First-principles data

| compound | case | method | remark | electron affinity (EA) [eV] |
|---|---|---|---|---|
| LiSbSe2 | sheet, +2% biaxial strain in its plane | DFT (PBE) | - | 4.77 |
| GeBiSbS4 | sheet | DFT-LDA | doubtful | 5.89 |
| MoSSe | sheet, -0.75% uniaxial strain in its plane, at right angles to a shortest lattice vector | DFT (PBEsol) | doubtful | 4.33 |
| GaSe | sheet | r²SCAN+D3(BJ) | - | 3.49 |
| MoS$_{3}$ | sheet | HSE06 hybrid DFT | - | 5.60 |
| ordered Sn$_{0.25}$Ge$_{0.75}$Se | sheet | HSE06@PBE | doubtful | 3.16 |
| ordered W$_{0.5}$Mo$_{0.5}$S$_{2}$ | sheet, -1.5% uniaxial strain along a shortest lattice vector | DFT (PBE) | - | 4.02 |
| GaAlO$_{3}$ | sheet | DFT (PBE) | doubtful | 7.00 |
| ordered WS$_{1.5}$Se$_{0.5}$ | sheet | DFT (PBE) | doubtful | 3.60 |
| MoO$_{3}$ | sheet, +0.75% biaxial strain in its plane | DFT (PBEsol) | - | 6.74 |
| WSeTe | sheet, +0.8% biaxial strain in its plane | HSE06@PBE | doubtful | 3.65 |
| ordered Hf$_{0.25}$Ti$_{0.75}$Se$_{1.5}$S$_{0.5}$ | sheet, on the lattice of HfSn3Se6S2 | DFT (PBE) | - | 5.43 |
| SnSb$_{2}$Te$_{4}$ | sheet, -1.2% biaxial strain in its plane | r2SCAN meta-GGA | - | 4.04 |
| ordered Zr$_{0.5}$Hf$_{0.5}$SSe | sheet | DFT (PBE) | - | 5.14 |
| ordered Hf$_{0.5}$Zr$_{0.5}$S$_{2}$ | sheet | HSE06@PBE | - | 4.82 |
| ordered W$_{0.5}$Mo$_{0.5}$O$_{3}$ | sheet | HSE06 hybrid DFT | doubtful | 8.34 |
| GeGaSbTe$_{4}$ | sheet, +3.6% biaxial strain in its plane | DFT (PBEsol) | doubtful | 4.42 |
| Zr$_{3}$SSe$_{5}$ | sheet, on the lattice of Pt3SSe5 | DFT (PBE) | - | 5.18 |
| TiPtSe$_{4}$ | sheet, on the lattice of SnPtSe4 | DFT (PBEsol) | - | 5.44 |
| PbPtSe$_{4}$ | sheet, on the lattice of SnPtSe4 | DFT (PBE) | - | 5.21 |
| SnS | sheet, +1.6% uniaxial strain along a shortest lattice vector | DFT-LDA | doubtful: the k-points may have missed a band edge, or a crossing of bands | 3.47 |
| ordered Hf$_{0.5}$Zr$_{0.5}$Se$_{0.75}$S$_{1.25}$ | sheet, +1.5% biaxial strain in its plane | DFT (PBE) | - | 5.16 |
| Bi$_{3}$SbTe$_{6}$ | sheet | HSE06@PBE | - | 4.13 |
| In5GaSe6 | sheet | DFT (PBEsol) | doubtful | 4.30 |